{"formula": "Cd2SnS3", "sg": "Immm, #71", "xc": "GGA-PBEsol", "formation energy [eV/atom]": -0.5}
{"formula": "C5H5Cl3GaN", "sg": "P2_1/c, #14", "xc": "HSE06+D3(BJ)", "bulk modulus [GPa]": 10}
{"formula": "Nb6Si2BC", "sg": "C2/m, #12", "xc": "r²SCAN", "formation energy [eV/atom]": -0.7}
{"formula": "Cu2PtNiAl4", "sg": "Fmm2, #42", "xc": "r²SCAN", "density [g/cm³]": 7.818, "mean distance to the nearest neighbour [Å]": 2.518, "lattice constant a [Å]": 5.912, "lattice constant b [Å]": 11.85, "lattice constant c [Å]": 11.85}